Computed values

AuCuF6 (R-3) (applied [0001]–[11-20] shear of +1.5%) was studied in HISS, where its calculated Eg (direct) equals 1.180 eV, its total energy per atom referenced to zero strain equals 0.024 meV atom⁻¹ and its shear stress equals 0.148 GPa.